DFT results

[LDA] BaYAgTe3 (Cmcm) (remark: doubtful: it includes the strain energy of another functional's geometry): ΔEf = -1.26 eV per atom
[rVV10] CdGe2Cl6 (C2/m): ΔEf = -1.10 eV per atom
[r²SCAN+D3(BJ)] Cs2Li4BiSb (Pmm2, #25): maximum zone-centre vibrational frequency of the computational cell = 398.6 1/cm
[PBEsol] SrMg2TeO6 (R-3, #148), at 2.5 GPa: frequency of the lowest Γ-point optical mode (negative values denote imaginary frequencies) = 104.9 1/cm, relative permittivity εr (electronic contribution, averaged over directions) = 3.468, zero-frequency electronic refractive index (directional average) = 1.862, Δn (ne − no) = 0.060
[HSE06] Cd3AsClI2 (Pm, #6), on the lattice of Cd3SbClI2 (remark: without LO-TO splitting): highest optical phonon frequency at Γ = 210 1/cm
[M06-HF] low-temperature orthorhombic NaCN (Pmmn, #59): calculated band gap = 13.52 eV
[PBEsol] Zr2InN (R3m, #160): bulk modulus K = 143 GPa
[optPBE-vdW] Cs6OTeS (P3m1, #156): bulk modulus K = 15 GPa
[OFR2] MgCdZn2O4 (Pmm2, #25) (remark: doubtful): hole effective mass mh* harmonically averaged over directions = 0.559 m_0
[LDA] AuIn (P63/mmc, #194): average DOS within approximately ±0.2 eV of the Fermi level = 0.410 states/eV per atom, avg. Fermi velocity vF = 10.19 10⁵ m/s
[PBEsol] Cs2Cd2SPo2 (C2/m), +2% uniaxial strain along [001]: calculated band gap = 1.01 eV
[PET-OMat-S (machine-learned potential)] WAlC2 (P3m1, #156): volume per atom = 12.8 Å^3/atom
[MACE-MPA-0 (machine-learned potential)] 4H hexagonal Ag, +2.4% uniaxial strain along [11-20]: frequency of the lowest Γ-point optical mode (negative values denote imaginary frequencies) = 43.98 1/cm
[r2SCAN] CsRb2NbSe3Te (Cm, #8), +3% uniaxial strain along [010]: energy relative to the unstrained structure = 1.485 meV per atom, tension-positive uniaxial stress = 0.371 GPa
[rev-vdW-DF2] Ge2C3 (C2/m, #12): ΔEf = 0.97 eV per atom
[r2SCAN] InCu2Bi (Pmmn) (remark: without LO-TO splitting): highest optical phonon frequency at Γ = 213 1/cm